Simulation summary

## PdPt₅Si₃ [C2, #5], (100)-oriented surface, 18.4 Å thin film
DFT (PBE) results
surface energy: 1.34 J/m2

## lithium metaborate (LiBO₂) [P2₁/c, #14], (010)-oriented surface, 6.6 Å thin film
DFT (PBEsol) results
surface energy: 0.61 J/m2

## CuPt-ordered AlAs₂Ga, (11-20)-oriented surface, 4.0 Å thin film
DFT-LDA results
remark: doubtful: it includes the strain energy of another functional's geometry
surface energy: 0.73 J/m2

## Ru [Fm-3m], (111) surface, 4.4 Å film
r2SCAN meta-GGA results
surface energy: 2.38 J/m2